Q: What does r²SCAN give for cubic AlNi (Pm-3m) (stretched along [100] with all other stress components relaxed to a constant 4 GPa hydrostatic pressure, stress and strain in excess of their hydrostatic values)?
A: The transverse strain ε_[010] under an applied tensile strain of 30% is -9.7 %, the transverse strain ε_[010] under an applied tensile strain of 32.5% is -10.0 %, the transverse strain ε_[010] under an applied tensile strain of 35% is -10.3 % and the transverse strain ε_[010] under an applied tensile strain of 37.5% is -10.6 %.

Task: estimate the HSE06 on r2SCAN+rVV10 geometries result for a t-ZrO2 (110) slab in vacuum (P42/nmc, 6 cation layers) (Miller indices referred to a 3.6 × 3.6 × 5.2 Å cell, 2 NH3 adsorbed per 26 Å² surface cell on each side) (remark: not checked against measurements; it may have no barrier to the lower form; sensitive to the arrangement of H; only metastable; the k-mesh can miss a band edge).
Answer: E_vac − E_VBM averaged over both surfaces 5.62 eV, EA (average of both surfaces) 0.66 eV and calculated energy gap (counting any surface states) 4.97 eV